Computed values

crystal	space group	functional	remark	magnetic moment per atom [Bohr magnetons per atom]
La7GeP5	C2/m	r2SCAN+rVV10	the magnetic order is undecided	0.08